Calculated properties

DFT (r2SCAN) gives InGaBi₂S₂ (Cm) (remark: doubtful: it includes the strain energy of another functional's geometry) an energy of mixing from InBiS and GaBiS in the C2/m structure of 4.287 meV/atom.